MgPPd5 (space group P4/mmm), isolated Mn solute atom | r2SCAN meta-GGA (remark: it replaces Mg; with a chemical potential of -2.03 eV for the replaced atom) | enthalpy of solution from the pure element: -1.45 eV
Ge(TeO3)2 (space group P21/c), F on O's site, site 4e at 0.27 0.71 0.59 | HSE06 hybrid DFT | (0/+) charge transition level above the VBM: 3.28 eV | (0/+) charge transition level below the CBM: 2.10 eV | (-/0) charge transition level above the VBM: 4.07 eV | (-/0) charge transition level below the CBM: 1.31 eV
antifluorite K2Te, interstitial tellurium | r²SCAN+rVV10 with HSE06 band edges (remark: further charges may be stable) | zero-phonon line (ZPL) for hole capture at q = -1: 1.87 eV | E_rel (h⁺ capture at q = -1): 1.03 eV | PL peak position for radiative hole capture by the -1 charge state: 0.85 eV | PL FWHM (300 K, hole capture, initial charge -1): 0.54 eV
NiPt4 (space group I4/m), (110) slab, top layer Ni, then Pt | r2SCAN meta-GGA | WF: 4.74 eV
In2PSb (space group I-42d), (001) slab, top layer a half-occupied layer of In, then SbP | r²SCAN+rVV10 | isotropic surface stress f (tensile positive): 0.4 N/m
LiTa3O8 (space group P21/c), neutral O vacancy, site 4e at 0.15 0.07 0.45, O-rich | r2SCAN meta-GGA | E_f: 6.08 eV
AlAuSe2 (space group Ibam), bromine-for-selenium substitution | HSE06 hybrid DFT | (-/+) charge transition level above the VBM: 0.95 eV | (-/+) charge transition level below the CBM: 1.09 eV
ZrxSc1−xGe2 (x = 0.75) (space group Cmcm), statistically disordered mixed crystal | r2SCAN meta-GGA | heat of mixing: -11.9 meV/atom | interaction parameter Ω: -0.191 eV per shared site | theoretical density: 6.82 g/cm³ | deviation from Vegard's law, (V − V_Vegard)/V_Vegard: -0.3 %
As4Cu2Mg2Sr3 (space group P-3m1), aluminum-for-magnesium substitution, defect formation energy minimized over growth conditions | r²SCAN with HSE06 band edges | formation energy in the +1 charge state with the Fermi level at the valence band maximum: 0.06 eV | formation energy in the 0 charge state with the Fermi level at the valence band maximum: 1.02 eV | formation energy in the -1 charge state with the Fermi level at the valence band maximum: 2.38 eV
AlBaCaPt (space group R3m) | r²SCAN+rVV10 | calculated energy band gap: 0.00 eV
C6H8Cl2CuN2 (space group C2/m), (100) slab, top layer H2Cl, then 2 H | r²SCAN+rVV10 | height of occupied surface states above the valence-band maximum (VBM): 0.10 eV | isotropic surface stress f (tensile positive): 0.1 N/m
Cl6LiRb2V (space group C2/m), (31-1) slab, top layer 2 Cl, then Rb2LiVCl2, from the bulk band edges | HSE06 hybrid DFT | electron affinity χ: 4.70 eV
α-Al2O3 (space group R-3c), vacancy-mediated oxygen self-diffusion, ion charge: -2, path: the easiest | r²SCAN on a learned potential's paths | E_mig: 1.93 eV
Cu2MgO4 (space group I41/a), interstitial copper, in equilibrium with the host's decomposition products | r²SCAN with HSE06 band edges (remark: further charges may be stable) | formation energy in the +3 charge state with the Fermi level at the valence band maximum: -0.32 eV | formation energy in the +2 charge state with the Fermi level at the valence band maximum: 0.07 eV | formation energy in the +1 charge state with the Fermi level at the valence band maximum: 1.36 eV
BiSbSe3 (space group Pnma), (103) slab, top layer Se, then Se, Se, BiSb (out of BiSbSe) and BiSbSe, from the bulk band edges | HSE06 hybrid DFT | VBM depth below vacuum: 5.56 eV
NiPTa2 (space group P21/m), (100) slab, top layer NiP, then 2 Ta | r2SCAN meta-GGA | surface formation energy: 2.38 J m⁻²
wolframite-type MgO4W, (110) slab, top layer O, then O, from the bulk band edges | r2SCAN meta-GGA | VBM depth below vacuum: 8.78 eV
LiO2Rb5Te (space group P4/mmm), rubidium-on-lithium antisite | DD-RSH-CAM | (0/+) charge transition level above the VBM: 1.94 eV | (0/+) charge transition level below the CBM: 1.66 eV
monoclinic ZrO2 (space group P21/c), Ge on Zr's site next to a vacancy of Zr | PBE0 (remark: the host may rearrange around Ge_Zr–v_Zr(-2); the host may rearrange around v_Zr(-2); v_Zr can rearrange into a lower defect) | binding energy Eb (energy cost of separating the pair) for Ge_Zr^{0} + V_Zr^{2-} → (Ge_Zr-V_Zr)^{2-}: 0.98 eV
MnO6Sr2W (space group P21/c), (001) slab, top layer 2 O, then MnW, from the bulk band edges | r²SCAN+U | electron affinity χ: 2.95 eV
AlCHfSc2 (space group P4/mmm), (001) slab, top layer HfAl, then Sc2C and, on the other side, top layer Sc2C, then HfAl | r2SCAN meta-GGA | γ_avg: 1.78 J m⁻² | isotropic part of the mean tensile surface stress: 1.9 N/m
h-BN, arsenic interstitial | r²SCAN+rVV10 with HSE06 band edges | no. of unpaired electrons for defect charge +2: 1 | no. of unpaired electrons for defect charge +1: 2 | no. of unpaired electrons for defect charge 0: 1 | no. of unpaired electrons for defect charge -1: 0.00 | no. of unpaired electrons for defect charge -3: 0.00
CsHgLiS2 (space group Cmme), vacancy on the mercury sublattice | r²SCAN+rVV10 with HSE06 band edges | no. of unpaired electrons for defect charge +1: 1 | no. of unpaired electrons for defect charge 0: 0.00 | no. of unpaired electrons for defect charge -2: 0.00
Hf2S6Te (space group C2/m), chlorine-for-sulfur substitution, Wyckoff 4i, x = 0.49, y = 0, z = 0.74, growth conditions giving the defect its lowest formation energy | r²SCAN+rVV10 with HSE06 band edges | formation energy with the Fermi level at midgap: 0.38 eV
Ge2MgO7Sr2 (space group P-421m), antimony-for-germanium substitution | r²SCAN with HSE06 band edges | PL FWHM (300 K, hole capture, initial charge 0): 0.77 eV
FO3PSn (space group P21/c), vacancy on the fluorine sublattice | r²SCAN+rVV10 with HSE06 band edges | zero-phonon transition energy for electron capture by the q = 0 defect: 2.23 eV | relaxation energy for electron capture in charge state 0: 1.47 eV | average phonon energy ⟨ħω⟩ for electron trapping at a defect of charge 0: 68 meV | configuration-coordinate crossing-point barrier for electron capture by the 0 charge state: 0.10 eV
GdAgSi (space group P-62m), (0001) surface, ending in Gd3Si over Ag3Si2 | r2SCAN meta-GGA | WF: 3.39 eV
B2O4Pd (space group I-42d), vacancy on the oxygen sublattice, 8d site (0.25, 0.25, 0.12) | r²SCAN with HSE06 band edges (remark: further charges may be stable) | (+/2+) charge transition level above the VBM: 0.83 eV | (+/2+) charge transition level below the CBM: 2.10 eV | (0/+) charge transition level above the VBM: 2.34 eV | (0/+) charge transition level below the CBM: 0.58 eV
2H-CuO2Sc, (10-10) slab, top layer CuO2, then 2 Sc | r2SCAN meta-GGA | outward shift δz of outer Cu atoms with respect to mid-slab: -0.14 angstrom | outward shift δz of outer O atoms with respect to mid-slab: -0.09 angstrom
Hf2MgPt2 (space group P4/mbm) | r2SCAN meta-GGA | electronic density of states N(EF) with SO coupling: 0.58 per eV per atom | binding energy per atom relative to free atoms (SOC included): 5.77 eV/atom
AlMnS7Y3 (space group P63), (12-30) slab, top layer 2 S, then S, from the bulk band edges | r2SCAN meta-GGA | VBM depth below vacuum: 6.00 eV
InO6Y3 (space group R-3), hole trapped by its own lattice distortion | r2SCAN meta-GGA | polaron stabilization energy: 0.44 eV | energy level above the valence band maximum: 1.20 eV | energy cost of the lattice distortion: 0.76 eV